First-principles data

HSE06@PBE gives Cd2MgS3 [P3m1] a calculated E_g (direct) of 2.546 eV.